Computed values

Calculations on Nb3 Si2 (space group P4/mbm, no. 127) (at the r2SCAN equilibrium geometry) with r2SCAN with spin–orbit coupling yield a ballistic conductance per unit area across the (001) plane of 0.426 ×10¹⁵ S/m², a ballistic conductance per unit area across the (100) plane of 0.610 ×10¹⁵ S/m², a ballistic conductance per unit area across the (110) plane of 0.587 ×10¹⁵ S/m², a ballistic conductance per unit area across the (101) plane of 0.483 ×10¹⁵ S/m² and a ballistic conductance per unit area across the (111) plane of 0.509 ×10¹⁵ S/m².
With r2SCAN+rVV10, we obtain for an O atom (in C2H6GaO3; bonded to 2 O) of the adsorbed product of the step O-GaMe2* + O3 → O-GaMe(CH2-OOOH)* (earlier: GaMe3 binds at O-H and loses Me as CH4) on OH-terminated α-cristobalite SiO$_{2}$(101) bearing 4.9 single Si–OH groups per square nanometer (surface coverage 0.61 nm⁻²) (remark: the product may have lower forms) a shortest O–O bond length of 1.42 Å, a longest O-O bond distance of 1.46 Å and a Δz above the uppermost heavy atom of the adsorbate-free surface of 2.2 Å.